DFT results

Calculations on trigonal Li3AgAu2At6 (P31m) with HISS+SOC (remark: doubtful: it includes the strain energy of another functional's geometry) yield an energy of mixing from LiAgAt2 and LiAuAt2 in the P3m1 structure of 0.618 meV/atom.